Calculated properties

We ran v2-sregTM on a 2D sheet of SbAt3 (R-3) (3 layers) and found that its electron affinity is 4.1 eV.
We ran optPBE-vdW on the ordered Sn0.4Ge0.6Se0.2Te0.8 (100) surface (Imm2) (8.4 Å film) and found that its electron affinity is 4.2 eV.